Computed values

Within PBEsol on r2SCAN+rVV10 geometries, an MFM capacitor at V = 0 (film: Pca21 Hf0.5Zr0.5O2 (001), both electrodes: TiN (111) with Ti termination) (8 cation planes thick, ordered alloy, rock-salt TiN strained to fit the film, single domain, polarization counted from cubic fluorite, with Ge in place of all the outermost cations at its top interface, at the bottom electrode) (remark: the same calculation in r2SCAN+rVV10 missed its lab check; an interface reacted; includes any change in the interface's bonding) is found to have an n-type SBH difference between polarization states (away from minus toward the electrode) of 0.47 eV.